Computed values

Compound  Space group  System  Method  Remark  Result
brookite TiO2  Pbca  Ta atom occupying a Ti lattice site  r2SCAN with HSE06 band edges  further charges may be stable  unpaired electrons (charge +1) 0.00; unpaired electrons (charge 0) 1
AuSn  Cmcm  neutral Au vacancy, Au-rich  r²SCAN  -  formation energy 0.65 eV
Ag2GeTe2S  Cmc2_1  Sr atom occupying an Ag lattice site, at the chemical potential limit most favorable to the defect  r2SCAN+rVV10 with HSE06 band edges  -  formation energy with Fermi level in mid gap 1.53 eV
HfSnO4  Cmmm  Sn vacancy  r2SCAN with HSE06 band edges  -  emission width at 300 K (electron capture at charge -3) 0.74 eV